1. tetragonal YPt2GaGe (space group P4/nmm): SevenNet-l3i5 (machine-learned potential) (remark: doubtful: it relaxed to a cell whose proportions differ from the given one's by over 8%) lowest optical-branch frequency at the BZ center (negative for an imaginary mode) 39.45 cm^-1
2. orthorhombic LaPd4Ga (space group Cmmm), tin dopant on a gallium site, 25% Sn-doped: GGA-PBEsol density of states within about 0.4 eV of the Fermi energy 0.384 states/eV per atom
3. VSn2TaSe8 (space group P2/m): rev-vdW-DF2 computed bandgap energy 0.00 eV
4. monoclinic Ca2Zr3O8 (space group C2/m): HSE06 computed lowest direct band-gap energy E_dir 5.548 eV
5. FrRhF6 (space group R-3), S substituting for F, 1 in 18: r²SCAN lattice parameter c 8.151 Å, average distance from the impurity site to its closest neighbour 2.147 Å, volume change per atom 3.655 %
6. monoclinic NbMoSe4 (space group Cm): rMGGAC density of states within about 0.4 eV of the Fermi energy 0.384 states/eV per atom
7. rhombohedral Hf3TiVN5 (space group R3m), neutral titanium-on-hafnium antisite (site 3 of 3), supercell of 40 atoms: PBEsol+DMFT largest lasting magnetic moment of any d shell in the paramagnetic regime 0.803 μ_B, maximum instantaneous local moment of a d shell 1.939 μ_B
8. Sb4Se3Te3 (space group Immm), (010) surface, 9.1 Å film: HLE17 density of states within about 0.2 eV of the Fermi energy 0.568 states/eV per atom
9. rhombohedral UOF4 (space group R3m), sulfur dopant on a fluorine site (site 3 of 3), substituted fraction x = 1/24: GGA-PBEsol volume change per atom 3.327 %
10. Sr2AuZn3 (space group Fmmm), Ga substituting for Zn (site 2 of 2), 1 in 18: r²SCAN ΔE_sub -0.45 eV
11. monoclinic VNbO4(010) (space group C2/c), 10.0 Å thick: GGA-PBEsol density of states within about 0.2 eV of the Fermi energy 0.599 states/eV per atom, spin polarisation of the electronic states near the Fermi level 94.11 %, largest single-site spin moment (m_max) 1.413 μ_B
12. ZnSeO3 (space group Pnma), Ag substituting for Zn, 1 in 8: r²SCAN cell parameter a 5.978 Å, lattice parameter b 7.699 Å, lattice parameter c 5.111 Å, ⟨dNN⟩ (dopant site, 6-fold coordination) 2.318 Å, volume change per atom 2.629 %
13. ScAlN2 (space group P4/nmm), (101) surface, 11.5 Å film: HSE06 computed bandgap energy 0.81 eV
14. Pb5S2I6 (space group C2/m), sheet, 1 layer: r²SCAN+rVV10 electron affinity χ 3.49 eV
15. monoclinic Pb4SnS4Se (space group Cm): LDA (remark: doubtful: it includes the strain energy of another functional's geometry) formation energy -0.64 eV/atom
16. TiCoNi2Al2, (010) film, about 12 Å thick (on the ordered crystal's own axes), with Si for the outermost Al: GGA-PBEsol mean nearest-neighbor separation 2.440 Å, out-of-plane distance between the outermost atoms 10.18 Å, nearest-neighbour distance from a substitution site to the rest of the slab 2.388 Å
17. cubic Ti6TlSnC2 (space group Fm-3m): LDA transverse sound velocity vt of the polycrystalline aggregate 3.369 km s⁻¹, Debye temperature from elastic wave velocities 459.8 K
18. tetragonal V3Cr2 (space group I4/mmm), tungsten dopant on a chromium site, substituted fraction x = 1/10: r²SCAN+rVV10 ΔE_sub 0.06 eV
19. monoclinic Hf2TiN2 (space group C2/m), oxygen dopant on a nitrogen site (next to 5 Hf and 1 Ti), substituted fraction x = 1/12: r²SCAN density of states within about 0.4 eV of the Fermi energy 0.412 states/eV per atom
20. Pb2CdS2Se (space group P1), (010) surface, 8.4 Å film: HISS (remark: doubtful: it includes the strain energy of another functional's geometry) surface formation energy 0.27 J/m²
21. hexagonal Nb5Si3 (space group P63/mcm), arsenic dopant on a silicon site, substituted fraction x = 1/12: r²SCAN cell parameter a 7.545 Å, lattice parameter c 5.270 Å, ⟨dNN⟩ (dopant site, 11-fold coordination) 2.828 Å, volume change per atom 0.269 %
22. trigonal W2MoAl3N6 (space group P3m1), neutral vacancy on the nitrogen sublattice (site 2 of 6), supercell of 48 atoms: GGA-PBEsol density of states within about 0.4 eV of the Fermi energy 0.369 states/eV per atom, largest single-site spin moment (m_max) 0.000 μ_B
23. ScVO3 (space group R-3), (11-20) surface, 5.1 Å film: r²SCAN density of states within about 0.2 eV of the Fermi energy 0.209 states/eV per atom, spin polarisation of the electronic states near the Fermi level 100 %, largest single-site spin moment (m_max) 1.893 μ_B
24. tetragonal Pd6ZnSi(100) (space group I4/mmm), 10.1 Å thick: HSE06 workfunction 4.88 eV